Simulation summary

1. bare monoclinic HfO2(-111), C atom (in C12H10Co2O6; bonded to O and Co; one of 4 alike) of reacted dicobalt hexacarbonyl tert-butylacetylene (rearranged), coverage 0.76 per nm²: HSE06 ΔSCF on r2SCAN+rVV10 geometries (remark: not checked against measurements; other products may be lower; less sure, as electrons probably drifted into a level that the hole pulls down) core-level C 1s binding-energy shift (relative to C bonded to O and Co in gaseous CCTBA, a mean over 6 such atoms) 0.45 eV
2. amorphous SiO2 with 4.1 F per nm², C atom (bonded to 2 H and 2 C; C-C 1.52 Å) of intact adsorbed BuPO3H2, coverage 0.69 per nm²: HSE06 ΔSCF on r2SCAN+rVV10 geometries (remark: not checked against measurements; one small patch, and a learned potential made the glass; the surface is metastable, as it has a lower form) core-level C 1s binding-energy shift (relative to C bonded to 2 H and 2 C in gaseous BuPO3H2, 1.52 and 1.52 Å from its heavy neighbours) 0.33 eV